Simulation summary

r2SCAN with HSE06 band edges predicts that the MoRh3/3C-SiC(001) contact (remark: this method failed its lab check) has an n-type barrier height of 0.76 eV and a p-type barrier height of 1.47 eV. r2SCAN+rVV10 with HSE06 band edges gives Pm-3n Mo3Ga(100) on P63mc AlN(10-10) (remark: this method failed a lab check: a barrier's change between two metals on one substrate) an n-type barrier height of 2.58 eV and a p-type barrier height of 3.06 eV.